Calculated properties

DFT (r2SCAN) run on NiRe2O6 (P4_2/mnm) finished: largest local moment = 1.46 Bohr magnetons, saturation magnetization = 0.00 T, absolute spin polarisation at the Fermi level = 0.00 %, energy of the lowest non-ferromagnetic order relative to the ferromagnetic state = -73 meV per magnetic atom
hybrid DFT (HSE06) run on Bi12MnGa11O48 (Cmmm) finished: largest local moment = 3.37 Bohr magnetons, saturation magnetization = 0.06 T
r²SCAN+U run on Co2As2O5 (C2) finished: largest local moment = 2.48 Bohr magnetons, saturation magnetization = 0.00 T, energy of the lowest non-ferromagnetic order relative to the ferromagnetic state = -47 meV per magnetic atom
DFT (r2SCAN) run on Mn8AlSi7N16 (P-4) finished: largest local moment = 3.78 Bohr magnetons, saturation magnetization = 0.00 T, absolute spin polarisation at the Fermi level = 0.00 %, energy of the lowest non-ferromagnetic order relative to the ferromagnetic state = -319 meV per magnetic atom
DFT (r2SCAN) run on TaFeCo (Imma) (remark: the magnetic order is undecided) finished: largest local moment = 2.38 Bohr magnetons, saturation magnetization = 0.93 T, absolute spin polarisation at the Fermi level = 18 %, energy of the lowest non-ferromagnetic order relative to the ferromagnetic state = 2 meV per magnetic atom
r²SCAN+rVV10 run on Sr3Zr4Zn10 (P-6m2) (remark: the magnetic order is undecided) finished: largest local moment = 0.05 Bohr magnetons, saturation magnetization = 0.02 T, absolute spin polarisation at the Fermi level = 6 %
DFT (r2SCAN) run on Ta3Ru8Al6Si (Cmmm) (remark: the magnetic order is undecided) finished: largest local moment = 0.10 Bohr magnetons, saturation magnetization = 0.03 T, absolute spin polarisation at the Fermi level = 58 %
DFT (r2SCAN) run on VCoSn4 (P4/nbm) finished: largest local moment = 2.25 Bohr magnetons, saturation magnetization = 0.36 T, absolute spin polarisation at the Fermi level = 18 %, energy of the lowest non-ferromagnetic order relative to the ferromagnetic state = 19 meV per magnetic atom
DFT (r2SCAN) run on Sc3Hf6Ti3AsTe23 (P31m) (remark: the magnetic order is undecided) finished: largest local moment = 0.42 Bohr magnetons, saturation magnetization = 0.00 T, absolute spin polarisation at the Fermi level = 0.00 %, energy of the lowest non-ferromagnetic order relative to the ferromagnetic state = -2 meV per magnetic atom
r²SCAN+rVV10 run on FePt5I12 (I-4m2) finished: largest local moment = 3.50 Bohr magnetons, saturation magnetization = 0.00 T, energy of the lowest non-ferromagnetic order relative to the ferromagnetic state = -1 meV per magnetic atom
r²SCAN+rVV10 run on Cu4MgO5 (I4/m) finished: largest local moment = 0.58 Bohr magnetons, saturation magnetization = 0.00 T, energy of the lowest non-ferromagnetic order relative to the ferromagnetic state = -38.8 meV per magnetic atom
r²SCAN+rVV10 run on Al2TiSe4 (P-3m1) (remark: the magnetic order is undecided) finished: largest local moment = 1.32 Bohr magnetons, saturation magnetization = 0.00 T, absolute spin polarisation at the Fermi level = 0.00 %
DFT (r2SCAN) run on Ac4Mg7Ge6 (C2/m) finished: largest local moment = 0.10 Bohr magnetons, saturation magnetization = 0.03 T, absolute spin polarisation at the Fermi level = 29 %
DFT (r2SCAN) run on Ta2FeOsAl2 (P2_1/m) finished: largest local moment = 2.46 Bohr magnetons, saturation magnetization = 0.32 T, absolute spin polarisation at the Fermi level = 9 %, energy of the lowest non-ferromagnetic order relative to the ferromagnetic state = 37 meV per magnetic atom
r²SCAN+U run on CaCu3Pt4O12 (Im-3) (remark: the magnetic order is undecided) finished: largest local moment = 0.65 Bohr magnetons, saturation magnetization = 0.17 T, energy of the lowest non-ferromagnetic order relative to the ferromagnetic state = 1 meV per magnetic atom
r²SCAN+U run on LaMoO4 (P2_1/c) finished: largest local moment = 0.47 Bohr magnetons, saturation magnetization = 0.00 T, energy of the lowest non-ferromagnetic order relative to the ferromagnetic state = -7 meV per magnetic atom